DFT results

lead mercury sulfide PbHgS2 [R-3m]; r²SCAN+rVV10; heat of formation: -0.32 eV atom⁻¹
ytterbium cobalt phosphide YbCo4P12 [Im-3]; r²SCAN; modulus of elasticity in shear: 113 GPa; tensile modulus: 271 GPa; ν: 0.20; mass per unit volume: 5.55 g/cm3; hydrostatic bulk modulus: 149 GPa; universal anisotropy index A^U: 0.04
europium yttrium uranium nitride EuY2UN4 [P21/m]; r²SCAN; saturation magnetisation μ_0M_s: 0.81 T; spin polarisation P(EF): 42 %
cesium thallium molybdenum fluoride Cs2TlMoF6 [Fm-3m]; r²SCAN+U; calculated minimum direct energy gap: 4.05 eV; calculated SOC-corrected band gap: 3.70 eV
RaThSb2 [R-3m]; r²SCAN+rVV10; m*_DOS (electrons): 0.76 m_0; conduction-band effective DOS at 300 K: 1.7e+19 cm^-3; spacing of the two lowest CBs: 1.58 eV; valence-band hole effective mass: 0.46 m_0; density of states effective mass of holes: 0.79 m_0; effective density of states in the valence band at 300 K: 1.8e+19 cm^-3
rubidium strontium iridium oxide Rb2Sr2IrO6 [C2/m]; r²SCAN; principal EFG component Vzz at the Rb site: -10.2 ×10²¹ V/m²; electric field gradient asymmetry η at the rubidium nucleus: 0.12; Rb NQCC (absolute value): 32.9 MHz; highest ν_NQR(Rb): 16.5 MHz; principal EFG component Vzz at the Sr site: 8.82 ×10²¹ V/m²; electric field gradient asymmetry η at the strontium nucleus: 0.38
Ta5Mo4Ir [P4/mmm]; r²SCAN; interband contribution to ε2 at 0.5 eV: 125; interband contribution to ε2 at 0.75 eV: 71; interband contribution to ε2 at 1 eV: 57; interband contribution to ε2 at 1.25 eV: 40; interband contribution to ε2 at 1.5 eV: 28; interband contribution to ε2 at 2 eV: 24
TiV3(PO4)6 [R3]; r²SCAN+U; net magnetization: 0.03 Bohr magnetons per atom